Calculated properties

At the HSE06 with spin–orbit coupling level, electrons in KZn2(BO3)Br2 [R32] shows a Seebeck coefficient (1e+18 cm⁻³ doping, 300 K) of -386 μV/K, a Seebeck coefficient (1e+19 cm⁻³ doping, 300 K) of -197 μV/K and a Seebeck coefficient (1e+20 cm⁻³ doping, 300 K) of -60 μV/K.
At the HSE06 with spin–orbit coupling level, hole transport in rubidium tetraphenylborate (C24H20BRb) [I-42m, #121] (remark: The holes are so heavy that they may hop rather than move in bands, which the calculation assumes) shows a Seebeck coefficient (1e+18 cm⁻³ doping, 300 K) of 798 μV/K, a Seebeck coefficient (1e+19 cm⁻³ doping, 300 K) of 600 μV/K, a Seebeck coefficient (1e+20 cm⁻³ doping, 300 K) of 401 μV/K and a Seebeck coefficient (1e+21 cm⁻³ doping, 300 K) of 198 μV/K.
According to HSE06 with spin–orbit coupling, hole transport in trirutile-type magnesium tantalate has a Seebeck coefficient (1e+18 cm⁻³ doping, 300 K) of 574 μV/K, a Seebeck coefficient (1e+19 cm⁻³ doping, 300 K) of 376 μV/K, a Seebeck coefficient (1e+20 cm⁻³ doping, 300 K) of 188 μV/K and a Seebeck coefficient (1e+21 cm⁻³ doping, 300 K) of 52 μV/K.
At the HSE06 with spin–orbit coupling level, electrons in ScIn3S6 [R3] shows a Seebeck coefficient (1e+18 cm⁻³ doping, 300 K) of -300 μV/K, a Seebeck coefficient (1e+19 cm⁻³ doping, 300 K) of -132 μV/K, a Seebeck coefficient (1e+20 cm⁻³ doping, 300 K) of -67 μV/K and a Seebeck coefficient (1e+21 cm⁻³ doping, 300 K) of -38 μV/K.
According to r2SCAN with spin–orbit coupling, holes in K4CaU3O12 [Im-3m] has a Seebeck coefficient (1e+18 cm⁻³ doping, 300 K) of 622 μV/K, a Seebeck coefficient (1e+19 cm⁻³ doping, 300 K) of 424 μV/K, a Seebeck coefficient (1e+20 cm⁻³ doping, 300 K) of 232 μV/K and a Seebeck coefficient (1e+21 cm⁻³ doping, 300 K) of 80 μV/K.
According to r2SCAN with spin–orbit coupling, holes in KB21H18 [C2] (remark: The holes are so heavy that they may hop rather than move in bands, which the calculation assumes) has a Seebeck coefficient (1e+18 cm⁻³ doping, 300 K) of 744 μV/K, a Seebeck coefficient (1e+19 cm⁻³ doping, 300 K) of 545 μV/K, a Seebeck coefficient (1e+20 cm⁻³ doping, 300 K) of 346 μV/K and a Seebeck coefficient (1e+21 cm⁻³ doping, 300 K) of 146 μV/K.
According to r2SCAN with spin–orbit coupling, hole transport in aluminium titanate (Al2TiO5) [Cmc21, #36] has a Seebeck coefficient (1e+18 cm⁻³ doping, 300 K) of 722 μV/K, a Seebeck coefficient (1e+19 cm⁻³ doping, 300 K) of 524 μV/K, a Seebeck coefficient (1e+20 cm⁻³ doping, 300 K) of 331 μV/K and a Seebeck coefficient (1e+21 cm⁻³ doping, 300 K) of 167 μV/K.
According to HSE06 with spin–orbit coupling, mobile electrons in Al1 In1 N2 [Pna21, #33] has a Seebeck coefficient (1e+18 cm⁻³ doping, 300 K) of -307 μV/K, a Seebeck coefficient (1e+19 cm⁻³ doping, 300 K) of -131 μV/K and a Seebeck coefficient (1e+20 cm⁻³ doping, 300 K) of -35 μV/K.
At the HSE06 with spin–orbit coupling level, holes in Pb2CdUO6 [P21/c] shows a Seebeck coefficient (1e+18 cm⁻³ doping, 300 K) of 598 μV/K, a Seebeck coefficient (1e+19 cm⁻³ doping, 300 K) of 402 μV/K, a Seebeck coefficient (1e+20 cm⁻³ doping, 300 K) of 218 μV/K and a Seebeck coefficient (1e+21 cm⁻³ doping, 300 K) of 84 μV/K.
According to HSE06 with spin–orbit coupling, mobile electrons in NaH2AsO4·H2O [P21/m, #11] has a Seebeck coefficient (1e+18 cm⁻³ doping, 300 K) of -412 μV/K, a Seebeck coefficient (1e+19 cm⁻³ doping, 300 K) of -220 μV/K and a Seebeck coefficient (1e+20 cm⁻³ doping, 300 K) of -73 μV/K.
According to r2SCAN with spin–orbit coupling, hole transport in molybdenum(VI) oxide (MoO3) [Pc, #7] has a Seebeck coefficient (1e+18 cm⁻³ doping, 300 K) of 655 μV/K, a Seebeck coefficient (1e+19 cm⁻³ doping, 300 K) of 457 μV/K, a Seebeck coefficient (1e+20 cm⁻³ doping, 300 K) of 258 μV/K and a Seebeck coefficient (1e+21 cm⁻³ doping, 300 K) of 71 μV/K.
At the HSE06 with spin–orbit coupling level, mobile electrons in Al1 O4 W1 [C2/m, #12] shows a Seebeck coefficient (1e+18 cm⁻³ doping, 300 K) of -731 μV/K, a Seebeck coefficient (1e+19 cm⁻³ doping, 300 K) of -532 μV/K, a Seebeck coefficient (1e+20 cm⁻³ doping, 300 K) of -334 μV/K and a Seebeck coefficient (1e+21 cm⁻³ doping, 300 K) of -137 μV/K.
At the HSE06 with spin–orbit coupling level, mobile electrons in orthorhombic perovskite YGaO3 shows a Seebeck coefficient (1e+18 cm⁻³ doping, 300 K) of -389 μV/K, a Seebeck coefficient (1e+19 cm⁻³ doping, 300 K) of -200 μV/K and a Seebeck coefficient (1e+20 cm⁻³ doping, 300 K) of -62 μV/K.
At the r2SCAN with spin–orbit coupling level, electrons in W3MoSe6S2 [P3m1] (remark: The undoped crystal's own electrons and holes change the coefficient by 10 μV/K or more up to 10¹⁸ per cm³ at 600 K and up to 10¹⁹ at 900 K, and the second set's often at heavier doping and lower temperature too. Those values hang on the gap, and on giving electrons and holes the same relaxation time. r2SCAN usually makes a gap too narrow. HSE06 gives these bands a gap of 0.78 eV) shows a Seebeck coefficient (1e+18 cm⁻³ doping, 300 K) of -442 μV/K, a Seebeck coefficient (1e+19 cm⁻³ doping, 300 K) of -244 μV/K and a Seebeck coefficient (1e+20 cm⁻³ doping, 300 K) of -65 μV/K.
At the r2SCAN with spin–orbit coupling level, mobile electrons in brizziite (sodium antimonate) shows a Seebeck coefficient (1e+18 cm⁻³ doping, 300 K) of -381 μV/K, a Seebeck coefficient (1e+19 cm⁻³ doping, 300 K) of -193 μV/K and a Seebeck coefficient (1e+20 cm⁻³ doping, 300 K) of -59 μV/K.
At the HSE06 with spin–orbit coupling level, hole transport in Os1 Sb1 Te1 [P21/c, #14] shows a Seebeck coefficient (1e+18 cm⁻³ doping, 300 K) of 582 μV/K, a Seebeck coefficient (1e+19 cm⁻³ doping, 300 K) of 385 μV/K, a Seebeck coefficient (1e+20 cm⁻³ doping, 300 K) of 203 μV/K and a Seebeck coefficient (1e+21 cm⁻³ doping, 300 K) of 89 μV/K.